Computed values

EAM (force field) run on hcp Mg (P6₃/mmc, no. 194), +3% equibiaxial strain in (0001), other strain components zero (remark: without LO-TO splitting) finished: ω_max(Γ) = 301 cm^-1 [observed: unstrained Mg (hcp, P63/mmc): highest zone-centre phonon = 7.23 THz (290 K, Γ3+ mode, from force-constant fit to measured phonon data)]
r²SCAN run on PdTe (Fm3̄m, no. 225), (001) plane strained biaxially by +0.5% (remark: without LO-TO splitting) finished: ω_max(Γ) = 142 cm^-1